DFT results

Q: What does r2SCAN+rVV10 give for a slab model of the orthorhombic Pca21 ZrO<sub>2</sub> (001) surface (free-standing, 6 cation layers) (polar axis c, each side gains 2 NH<sub>3</sub> for every 27 Å² cell, face names follow the film's polarization when cut) (remark: not checked against measurements; the film left that phase as it relaxed, and what it became depends on the search)?
A: The excess stress per face perpendicular to the cell's 5.06 Å edge (positive if tensile) is -3.44 N/m and the magnitude of the shear excess stress per face along the cell's 5.06 Å edge is 0.01 N/m.